DFT results

Within PBEsol at r²SCAN's lattice, a complex of F substituting for O and N substituting for O (F_O–N_O) in cubic Sc2O3 (C1 geometry, q = 0) is found to have a mean distance from N to 4 Sc neighbours (for the defect's N) of 2.073 Å and a mean distance from F to 2 Sc neighbours (for the defect's F) of 2.176 Å.